Simulation summary

Compound; Symmetry; System; Functional; Formation enthalpy [eV/atom]
La2SeSF2; P2_1/m, monoclinic; periodic 2/2 multilayer; SevenNet-l3i5 (machine-learned potential); -3.08